Calculated properties

formula  system  method  remark  A_iso(⁸⁹Y) [MHz]  axial component b of the ⁸⁹Y hyperfine tensor (where A∥ = a + 2b) [MHz]
cubic O3Y2  pair made of Hf replacing Y and Zr replacing Y, charge +1, spin 1/2, on the Y site with 6 O at a mean 2.28 Å and the Y site with 6 O at a mean 2.28 Å, about C1 symmetry, nucleus: Y with 6 O at 2.23 to 2.44 Å, 3.82 Å from the atom with the most spin  PBEsol on HSE06 geometries  hardly checked against measurements for such a metal; the isotropic part lacks core polarization  -22.6  -2.42